- orthorhombic ordered AgBr0.5Cl0.5 (Cmmm): AM05 (remark: doubtful) mean electronic relative permittivity 4.138, long-wavelength refractive index (mean over directions) 2.034
- rhombohedral Hg2Ga2O5 (R3m): GGA-PBEsol elastic constant C44 16.19 GPa, Poisson's ratio (Hill average) 0.427, longitudinal speed of sound in a polycrystal 4.361 km/s, transverse speed of sound in a polycrystal 1.557 km/s, elastic Debye temperature 225.2 K
- PbFCl-type LaSF: RPA@r2SCAN energy of formation -3.38 eV per atom
- monoclinic WVSiGe3 (Cm): GGA-PBEsol bulk modulus 178 GPa